Simulation summary

rev-vdW-DF2 gives a (100) film of Ge2 Si2 Ta1 W1 (thickness: approx. 8 Å, indexing: ordered cell, substitution: Zr for outermost Ge) (remark: doubtful) a density of states within about 0.2 eV of the Fermi level of 0.599 states/eV per atom. GGA-PBEsol gives a (110)-oriented Al1 Lu1 Mg1 Y1 surface (F4̄3m, No. 216) (thickness t = 5.1 Å) a density of states within about 0.2 eV of the Fermi level of 1.416 states/eV per atom. AM05 predicts that a (100) film of WMoSi4 (about 8 Å thick ({001} on the underlying tetragonal axes), with Ge for the outermost Si) has a density of states within about 0.2 eV of the Fermi level of 0.586 states/eV per atom. LDA predicts that a sheet of 4Hc-TaSe₂ (1L) has a density of states within about 0.2 eV of the Fermi level of 0.817 states/eV per atom.